First-principles data

a single Ni adatom at a B step (with a triangular microfacet) of Cu(111) | transition-state theory on PBEsol with r2SCAN+rVV10's prefactor (remark: the same calculation in r2SCAN+rVV10 missed its lab check on barriers) | step-edge diffusion hop rate per path along the lower side of the step at 25 °C 620000 s⁻¹ | step-edge diffusion hop rate per path along the lower side of the step at 100 °C 1.3e+07 s⁻¹ | step-edge diffusion hop rate per path along the lower side of the step at 250 °C 4.4e+08 s⁻¹ | step-edge diffusion hop rate per path along the lower side of the step at 400 °C 3e+09 s⁻¹
isolated In adatom at the B-type step (triangular microfacet) on Zn(0001) | transition-state theory on PBEsol with r2SCAN+rVV10's prefactor (remark: the same calculation in r2SCAN+rVV10 missed its lab check on barriers; only a scale, as the barrier is under 3 kT) | step-edge diffusion hop rate per path along the lower side of the step at 25 °C 6.2e+10 s⁻¹ | step-edge diffusion hop rate per path along the lower side of the step at 100 °C 1.1e+11 s⁻¹ | step-edge diffusion hop rate per path along the lower side of the step at 250 °C 2e+11 s⁻¹ | step-edge diffusion hop rate per path along the lower side of the step at 400 °C 2.8e+11 s⁻¹